First-principles data

HfCoRu2C [P4/mmm, tetragonal] / r²SCAN / mean spins with what they induce (Co) 1.14 μB
Ca3EuBr8 [R-3m] / r²SCAN+U / mean spins with what they induce (Eu) 6.97 μB